First-principles data

hexagonal La2O3 (space group P-3m1), Be on La's site
functional: HSE06
shortest Be–O bond length, q = +3: 1.63 Å
Be off-site displacement, q = +3: 0.95 Å
shortest Be–O bond length, q = +2: 1.62 Å
Be off-site displacement, q = +2: 0.97 Å
shortest Be–O bond length, q = +1: 1.60 Å
Be off-site displacement, q = +1: 1.07 Å